{"compound": "amorphous gallium-zinc oxide (5:1 Ga:Zn)", "system": "O atom (bonded to 3 Ga; 3.34 Å from the defect) at an O vacancy with one H 3.9 Å away (charge +1; as H on metal; the missing O was bonded to 3 Ga; the metals nearest to the vacant site are Ga at 1.8 Å, Ga at 2.1 Å, Ga at 2.4 Å, Ga at 2.9 Å and Ga at 3.2 Å)", "method": "r²SCAN", "remark": "not checked against measurements; a learned potential made the glass; without the cell's charged background, about 0.2 eV higher per unit of positive charge; with the core hole its sign may differ", "initial-state ΔBE(O 1s) vs. the O mean in the defect-free film [eV]": -0.05, "defect-induced initial-state shift in the O 1s binding energy of the same atom [eV]": -0.02}
{"compound": "AlN", "system": "pair made of Si on the Al site and Ti on the Al site, charge -1, spin 3/2, about C1 symmetry, nucleus: Al with 4 N at 1.85 to 1.91 Å, 5.24 Å from the atom with the most spin", "method": "DD-PBE0 on HSE06 geometries", "remark": "the isotropic part lacks core polarization", "isotropic ²⁷Al HFCC [MHz]": 18.2, "b(²⁷Al) = (A∥ − A_iso)/2 [MHz]": 0.82}
{"compound": "isolated Ni atom adsorbed on the basal plane of single-layer 1T-ZrS₂", "method": "transition-state theory on HSE06//r²SCAN+rVV10 with r²SCAN+rVV10's prefactor", "remark": "the same calculation in r2SCAN+rVV10 missed its lab check on barriers", "per-path rate constant for hopping in the lowest-barrier direction at 25 °C [s⁻¹]": 0.00020, "per-path rate constant for hopping in the lowest-barrier direction at 100 °C [s⁻¹]": 0.38, "per-path rate constant for hopping in the lowest-barrier direction at 250 °C [s⁻¹]": 2100, "per-path rate constant for hopping in the lowest-barrier direction at 400 °C [s⁻¹]": 250000}
{"compound": "hydroxyl-terminated α-Al₂O₃(0001) (15.3 μ-OH/nm²)", "system": "band of the O-H stretch of weakly hydrogen-bonded OH bonded to two Al (3 modes per cell) at the reacting site after the step O-H* + HfI4 → O-HfI3* + HI, 1.4 nm² cell", "method": "GGA-PBEsol", "remark": "the product may have lower forms", "average length of the bonds undergoing the stretching vibration [Å]": 0.975}
{"compound": "Al(C₂H₅)(ads) → Al(ads) + C₂H₅(ads) on RuAl(110) with mixed Al/Ru termination", "method": "optB88-vdW//rev-vdW-DF2", "remark": "the same calculation in rev-vdW-DF2 missed its lab check", "transition-state energy relative to the adsorbed reactant [eV]": 0.90}
{"compound": "amorphous indium-gallium oxide (2:1 In:Ga)", "system": "O atom (bonded to 2 In and 2 Ga at 1.88 to 2.21 Å), defect-free, quenched sample 3", "method": "r²SCAN", "remark": "such values missed their lab check; a learned potential made the glass", "¹⁷O quadrupole coupling constant (C_Q) [MHz]": -2.46, "quadrupole asymmetry parameter η": 0.35}
{"compound": "bare β-Si₃N₄ (0001) surface", "system": "I atom (in H2ISi; bonded to Si, and to Si of the surface) of reacted SiH2I2 (split into H2ISi (on N and Si) and I (on Si)), coverage 0.67 per nm²", "method": "HSE06 ΔSCF on r²SCAN+rVV10 geometries", "remark": "its lab check passed, but had no case like this; the surface is metastable, as it has a lower form; other products may be lower", "BE(I 3d5/2) relative to E_vac of the surface prior to adsorption (single-line experimental calibration) [eV]": 626.58}
{"compound": "SiH(CH₂)(CH₃)₂ + CH₄ abstraction channel of the gas-phase SiH(CH₃)₃ + CH₃ reaction", "method": "r²SCAN-D4//ωB97X-D3(BJ)", "remark": "the same calculation in ωB97M-V missed its lab check on activation energies", "ΔH‡ (298 K, doublet path, vs. separated reactants) [kJ mol⁻¹]": 36.9}